Computed values

1. (112̄0)-oriented Al₄RhCo surface in #166, 8.1 Å thick layer: WC average DOS within approximately ±0.2 eV of the Fermi level 0.469 states/eV per atom
2. AlYSi in #63: r2SCAN meta-GGA average DOS within approximately ±0.2 eV of the Fermi level 0.256 states/eV per atom
3. (112̄0)-oriented CuNiCo surface in #156, 6.3 Å thick layer: DFT (PBE) average DOS within approximately ±0.2 eV of the Fermi level 1.151 states/eV per atom, electron spin polarization in an energy window around EF -70.58 %, largest local magnetic moment (spin contribution) 1.879 Bohr magnetons
4. (110)-oriented C49 zirconium disilicide surface, 3.6 Å thick layer: r2SCAN meta-GGA (remark: doubtful) average DOS within approximately ±0.2 eV of the Fermi level 0.590 states/eV per atom
5. PtNiGe2 in Pmc21, (010) surface, 11.9 Å film: DFT (PBEsol) average DOS within approximately ±0.2 eV of the Fermi level 0.538 states/eV per atom
6. (101̄0)-oriented hcp copper surface, 8.7 Å thick layer: DFT-LDA average DOS within approximately ±0.2 eV of the Fermi level 0.363 states/eV per atom
7. GST-124 (GeSb₂Te₄) in #166, (101̄1)-oriented surface, 11.0 Å thick layer: DFT (PBE) (remark: doubtful) average DOS within approximately ±0.2 eV of the Fermi level 0.237 states/eV per atom
8. hafnium(IV) selenide (HfSe₂) in #194: PBE+D3(BJ) (remark: doubtful) average DOS within approximately ±0.2 eV of the Fermi level 0.160 states/eV per atom
9. Ti₂Hf in #12: BLYP average DOS within approximately ±0.2 eV of the Fermi level 1.626 states/eV per atom
10. Fe4Co in C2/m, (100) surface, 3.5 Å film: DFT (PBE) (remark: doubtful) average DOS within approximately ±0.2 eV of the Fermi level 2.055 states/eV per atom
11. PbGeCTe in #156, sheet, thickness of 2 layers: DFT-LDA average DOS within approximately ±0.2 eV of the Fermi level 0.225 states/eV per atom
12. (100)-oriented FeMnB₂ surface in #31, 8.9 Å thick layer: DFT (PBEsol) average DOS within approximately ±0.2 eV of the Fermi level 0.572 states/eV per atom, electron spin polarization in an energy window around EF -50.13 %, largest local magnetic moment (spin contribution) 2.456 Bohr magnetons